DFT results

| compound | symmetry | system | method | substitution energy [eV] |
|---|---|---|---|---|
| rhombohedral ScInN2 | R-3m, no. 166 | Zr at the In position (ZrIn), +1.6% (0001) biaxial strain ({111} of the parent cubic lattice), 1 out of 7 replaced | DFT (PBEsol) | -3.5 |